Computed values

With HSE06, we obtain for the (010) Au3In2Sn surface (P21/m, #11) (3.8 Å film) a vacuum work function of 4.18 eV.

With r2SCAN+SOC, we obtain for the (110) Ir3ZnGa2 surface (P4/mmm, #123) (8.5 Å film) a vacuum work function of 5.08 eV.

With PBEsol, we obtain for the (10-10) CoPtCu4 surface (P-3m1, #164) (6.7 Å film) a vacuum work function of 4.89 eV.

Calculations on the (001) MnCo2 surface (Cmcm, #63) (3.9 Å film) with vdW-DF2 yield a vacuum work function of 5.39 eV.

With r2SCAN+D4, we obtain for the (10-10) CaAg2In surface (P63/mmc, #194) (12.3 Å film) a vacuum work function of 3.28 eV.

With HSE06, we obtain for the (10-10) surface of Zr3RhGa5 (P-62m) (22.9 Å film) a vacuum work function of 3.59 eV.

With r2SCAN, we obtain for the (110) CrRu5Al4 surface (P4/mmm, #123) (6.3 Å film) (remark: doubtful) a vacuum work function of 4.78 eV.

With rVV10, we obtain for an ultrathin sheet of VTeSe4 (C2/m, #12) (3 layers) a vacuum work function of 5.53 eV.